DFT results

Task: estimate the r2SCAN molecular dynamics result for the Al PKA in Al$_2$O$_3$ (α-Al2O3 structure type, 6 coordinating O atoms, supercell of 190 atoms at 0 K, momentum imparted along [1 -0.1 -0.9 0.02], 42° from the vector to a coordinating atom, Al atom 2.8 Å ahead lying 0.5 Å off the recoil line) (remark: this method missed its lab check in oxides).
Answer: threshold displacement energy for any permanent damage 84.8 eV and E$_d$ (Frenkel defect, not necessarily of the primary knock-on atom) 84.8 eV

Task: estimate the r2SCAN+rVV10 result for a surface O atom (bonded to Ga, Zn and In, and to Ga of the adsorbate; 1.8 Å below the adsorbate-free surface's top heavy atom) beside reacted GaMe3 (split into C2H6Ga (on O) and CH3 (on Ga)) on bare amorphous InGaZnO4 (coverage 0.86 per nm²) (remark: one small patch, and a learned potential made the glass; other products may be lower).
Answer: r(O-Ga) 1.91 Å, r(O-Zn) 2.00 Å, r(O-In) 2.36 Å and O–Ga(ads) bond length 1.99 Å